PdS2Se4Ta2 (space group C2/m, #12) by r²SCAN+rVV10 -> main component V_zz of the EFG tensor at Ta -12.2 ×10²¹ V/m², asymmetry parameter η of the Ta EFG tensor 0.90, absolute value of the nuclear quadrupole coupling constant of tantalum 934 MHz, highest-frequency Ta NQR line 183 MHz, main component V_zz of the EFG tensor at S -1.82 ×10²¹ V/m², asymmetry parameter η of the S EFG tensor 0.84
F7OsPb (space group P-1, #2) by r²SCAN+rVV10 -> electron effective mass in a direction tilted 17 degrees from the c axis 28 m_e